DFT results

compound; symmetry; case; functional; surface energy [J/m2]
(001)-oriented monoclinic ordered GdI0.5Cl2.5 surface; Pm; -; DFT (r2SCAN); 0.03
(110)-oriented half-Heusler TiPtSn surface; F-43m; -; r2SCAN+rVV10; 2.09
(11-24)-oriented hexagonal ordered InTe0.5Se0.5 surface; P-6m2; -; DFT (r2SCAN); 0.47
(10-13)-oriented trigonal Ge2Te3 surface; P-31m; -; DFT (r2SCAN); 0.11
(110)-oriented triclinic AgSe6Br2 surface; P-1; -; DFT (r2SCAN); 0.14
(111)-oriented cubic Sc4OsPt3 surface; Im-3m; -; DFT (r2SCAN); 1.87
Ga4Te; I4/m; (231) surface; DFT (PBEsol); 0.18
(101)-oriented tetragonal LuZnAsO surface; P4/nmm; -; DFT (r2SCAN); 0.95
(100)-oriented orthorhombic Sr7In3N2 surface; Cmmm; -; DFT (r2SCAN); 0.57
(211)-oriented tetragonal Zr5Ge4 surface; P4_12_12; -; DFT (r2SCAN); 1.82
(121)-oriented tetragonal La2Pd2O5 surface; P4_2/m; -; DFT (r2SCAN); 1.19
(131)-oriented orthorhombic La3AlS6 surface; Cmc2_1; -; r2SCAN+rVV10; 0.77